DFT results

CaCu5-type YCu5 [P6/mmm] by r2SCAN meta-GGA -> shear modulus 49 GPa, Young's modulus 130 GPa
Sm3FeAlS7 [P63], (20-21) surface by r2SCAN meta-GGA (remark: may be polar) -> surface energy 0.73 J/m²
BeSiP2 [I-42d] by r2SCAN meta-GGA -> net moment 0.00 μB per atom
Fe3Ni12Zn [P4/mmm] by r2SCAN meta-GGA -> calculated band gap 0.00 eV